DFT results

| compound | symmetry | functional | formation energy [eV atom⁻¹] |
|---|---|---|---|
| Li2Cu2O3 | Immm | HSE06 | -1.24 |
| BiPd₂Ac | Fm3̄m | r²SCAN | -0.69 |
| manganese monogermanide | P4/mmm | r²SCAN | -0.03 |
| SnTiF₈ | C2 | r²SCAN+rVV10 | -3.10 |
| niobium(III) oxide | C2/c | r²SCAN+D4 | -2.45 |
| Ni₂TbSi₂ | I4/mmm | PBE | -0.86 |
| CuPt₂LaGe | P4/nmm | PBE | -0.78 |
| GdBi2O4F | P2/m | r²SCAN | -2.33 |
| ordered LiMg₀.₇₅Hg₀.₂₅ | R3m | r²SCAN | -0.15 |
| Cu2Mn2O5 | C2/m | r²SCAN | -1.47 |
| Au₂CdF₈ | P422 | r²SCAN | -1.52 |
| CaMo6Se2S6 | R-3 | r²SCAN | -0.95 |